{"compound": "Sc solute atom at the [0001]-tilt Σ7 (213̄0) symmetric GB in hexagonal close-packed Ru", "system": "solute concentration at the boundary of 1 atom/0.61 nm²", "method": "PBEsol", "remark": "only its sign in r2SCAN was checked against measurements; the host has moments that may be an artifact", "Rice-Wang change in the work of separation per solute atom (negative if embrittling) (solute left where the cleavage finds it) [eV]": -0.05}
{"compound": "Te solute atom at the [001] symmetric tilt Σ5 (210) grain boundary in face-centred cubic Cu", "system": "solute concentration at the boundary of 1 atom/0.86 nm²", "method": "r2SCAN", "remark": "only its sign was checked against measurements", "Rice-Wang change in the work of separation per solute atom (negative if embrittling) (solute left where the cleavage finds it) [eV]": -2.38, "change in the work of separation per area (solute left where the cleavage finds it) [J/m²]": -0.44}
{"compound": "interstitial B at the tetragonal MoSi₂(110)/Si-terminated 3C-SiC(111) coincidence interface", "system": "solute coverage 1 atom per 0.71 nm², 4:9 coincidence cell, 0.1° rotation, SiC strained -2% and -2.3%", "method": "RPBE", "remark": "the same calculation in r2SCAN missed its lab check; an idealized interface, with no sites tried inside the SiC; a lower, rearranged form isn't counted", "Rice-Wang change in the work of separation per solute atom (negative if embrittling) (solute on the MoSi2 fracture surface) [eV]": 0.11}
{"compound": "Ta substituting for Al at the Σ3 (112)[11̄0] symmetric tilt grain boundary in NiAl with the CsCl structure", "system": "solute concentration at the boundary of 1 atom/0.80 nm²", "method": "PBEsol", "remark": "not checked against measurements", "Rice-Wang change in the work of separation per solute atom (negative if embrittling) (solute at its most stable site on either fracture surface) [eV]": -0.26}
{"compound": "Al at the Σ9 (114)[1-10] symmetric tilt grain boundary in fcc Ir", "system": "one solute atom per 1.25 nm²", "method": "RPBE", "remark": "only its sign in r2SCAN was checked against measurements; the parted cell's thin grains changed as it relaxed", "Rice-Wang change in the work of separation per solute atom (negative if embrittling) (solute left where the cleavage finds it) [eV]": -0.12}
{"compound": "Al at the Σ9 (114)[1-10] symmetric tilt grain boundary in bcc Mo", "system": "one solute atom per 0.84 nm²", "method": "PBEsol", "remark": "only its sign in r2SCAN was checked against measurements", "Rice-Wang change in the work of separation per solute atom (negative if embrittling) (solute left where the cleavage finds it) [eV]": -0.78}
{"compound": "interstitial B at the coincidence interface of Al3Sc(111) with N-terminated WC-type TaN(0001)", "system": "one solute atom per 0.87 nm², matched at 1:4 surface cells, rotated by 0°, TaN strained by -1.6% and -1.6%", "method": "r2SCAN", "remark": "this method missed its lab check; an idealized interface, with no sites tried inside the TaN; the conductor would break within itself first; the fracture surfaces are metastable", "Rice-Wang change in the work of separation per solute atom (negative if embrittling) (solute on the TaN fracture surface) [eV]": -3.60, "change in the work of separation per area (solute on the TaN fracture surface) [J/m²]": -0.66}
{"compound": "interstitial O at the coincidence interface of Al-terminated θ-CuAl2(001) with TiN(001)", "system": "one solute atom per 0.72 nm², matched at 1:4 surface cells, rotated by 0°, TiN strained by 0.3% and 0.3%", "method": "RPBE", "remark": "the same calculation in r2SCAN missed its lab check; an idealized interface, with no sites tried inside the TiN", "Rice-Wang change in the work of separation per solute atom (negative if embrittling) (solute on the TiN fracture surface) [eV]": 0.71}
{"compound": "interfacial Ti in the Mo(110)/N-TaN(0001) coincidence interface (N-terminated TaN, WC structure type)", "system": "solute coverage 1 atom per 1.05 nm², 15:14 coincidence cell, 0.4° rotation, TaN strained 1.4% and -0.7%", "method": "PBEsol", "remark": "the same calculation in r2SCAN missed its lab check; an idealized interface, with no sites tried inside the TaN; the fracture surfaces are metastable", "Rice-Wang change in the work of separation per solute atom (negative if embrittling) (solute on the Mo fracture surface) [eV]": 0.70}
{"compound": "N interstitial at the (211) twin boundary of C11b-type WSi₂", "system": "solute concentration at the boundary of 1 atom/0.85 nm²", "method": "RPBE", "remark": "not checked against measurements", "Rice-Wang change in the work of separation per solute atom (negative if embrittling) (solute at its most stable site on either fracture surface) [eV]": -1.97}
{"compound": "P substituting for Al at the Σ9 (221)[11̄0] symmetric tilt grain boundary in CsCl-type RuAl", "system": "solute concentration at the boundary of 1 atom/0.80 nm²", "method": "RPBE", "remark": "not checked against measurements", "Rice-Wang change in the work of separation per solute atom (negative if embrittling) (solute at its most stable site on either fracture surface) [eV]": -0.35}
{"compound": "F at the coincidence interface of Mo(001) with TiN(001)", "system": "one solute atom per 0.79 nm², matched at 8:9 surface cells, rotated by 45°, TiN strained by -0.7% and -0.7%", "method": "RPBE", "remark": "the same calculation in r2SCAN missed its lab check; an idealized interface, with no sites tried inside the TiN", "Rice-Wang change in the work of separation per solute atom (negative if embrittling) (solute on the Mo fracture surface) [eV]": -2.35}
{"compound": "O in an interstitial position at the (113) twin GB of C54 TiSi₂", "system": "1 solute atom per 0.72 nm², axes chosen with a < b < c", "method": "PBEsol", "remark": "not checked against measurements; the fracture surfaces are metastable", "Rice-Wang change in the work of separation per solute atom (negative if embrittling) (solute left where the cleavage finds it) [eV]": -1.21}
{"compound": "interstitial B at the Σ3 (112)[1-10] symmetric tilt grain boundary in L12 Al3Sc", "system": "one solute atom per 1.64 nm²", "method": "RPBE", "remark": "not checked against measurements; the cut leaves faces that lie above the crystal's plain ones", "Rice-Wang change in the work of separation per solute atom (negative if embrittling) (solute left where the cleavage finds it) [eV]": 0.26}
{"compound": "S substituting for Al at the metastable form of the coincidence interface of NiAl(110) with N-terminated wurtzite AlN(000-1)", "system": "solute coverage 1 atom per 0.93 nm², 8:11 coincidence cell, 12.4° rotation, AlN strained 3.7% and -2.7%", "method": "RPBE", "remark": "the same calculation in r2SCAN missed its lab check; an idealized interface, with no sites tried inside the AlN; the clean interface may be only metastable; the conductor would break within itself first; the fracture surfaces are metastable", "Rice-Wang change in the work of separation per solute atom (negative if embrittling) (solute on the NiAl fracture surface) [eV]": -1.46}
{"compound": "Mo substituting for Al at the Σ3 (112)[1-10] symmetric tilt grain boundary in CsCl-type RhAl", "system": "one solute atom per 0.87 nm²", "method": "PBEsol", "remark": "not checked against measurements", "Rice-Wang change in the work of separation per solute atom (negative if embrittling) (solute at its most stable site on either fracture surface) [eV]": -0.65}
{"compound": "As replacing Si at the (103)[010] STGB in C11b MoSi₂", "system": "solute concentration at the boundary of 1 atom/0.99 nm²", "method": "r2SCAN", "remark": "not checked against measurements", "Rice-Wang change in the work of separation per solute atom (negative if embrittling) (solute at its most stable site on either fracture surface) [eV]": -1.31, "change in the work of separation per area (solute at its most stable site on either fracture surface) [J/m²]": -0.21, "free-surface segregation energy from a substitutional site in bulk MoSi2 (negative if bound) (solute at its most stable site on either fracture surface) [eV]": -1.42}